With r2SCAN, we obtain for Ba2CN2Br2 (C2/m) (remark: doubtful) an orientationally averaged effective hole mass (harmonic average) of 2.538 m_0.

Calculations on Al6SbPAs4 (#8) with LDA yield an orientationally averaged effective hole mass (harmonic average) of 0.234 m_0.

Calculations on Al2Zn3Te6 (#146) with r2SCAN yield an orientationally averaged effective hole mass (harmonic average) of 0.635 m_0.

With rVV10, we obtain for a two-dimensional (2D) nanosheet of Mo2S2SeTe (#12) (N = 2 layers) an orientationally averaged effective hole mass (harmonic average) of 2.360 m_0.

Calculations on NaB6C (#38) with PBEsol yield an orientationally averaged effective hole mass (harmonic average) of 0.545 m_0, a Voigt–Reuss–Hill shear modulus of 176.6 GPa, a Hill-averaged Young's modulus of 404.9 GPa, a maximum zone-centre phonon frequency ω_max of the modelled cell of 1458 cm^-1, a Poisson's ratio from the Hill-averaged bulk and shear moduli of 0.146 and an aggregate compressional wave velocity V_P of 12.81 km s⁻¹.

Calculations on HgMnK2Cl6 (#2) with HSE06 (remark: not the ground state; doubtful) yield an orientationally averaged effective hole mass (harmonic average) of 0.811 m_0.

Calculations on B3PAsSb (#8) with GLLB-SC yield an orientationally averaged effective hole mass (harmonic average) of 0.258 m_0.

With SCAN, we obtain for Al2MgSe3S (#8) (remark: doubtful) an orientationally averaged effective hole mass (harmonic average) of 0.782 m_0.

Calculations on K2HSBr (P21/m) with PBEsol+D3(BJ) yield an orientationally averaged effective hole mass (harmonic average) of 1.841 m_0.

Calculations on Rb2CaBr4 (C2/m) with r2SCAN+rVV10+SOC yield an orientationally averaged effective hole mass (harmonic average) of 1.388 m_0.

Calculations on CuYBaSe3 (#11) with HISS (remark: doubtful) yield an orientationally averaged effective hole mass (harmonic average) of 0.728 m_0.

With HSE06, we obtain for CuCd2InS4 (I-42m) an orientationally averaged effective hole mass (harmonic average) of 0.519 m_0.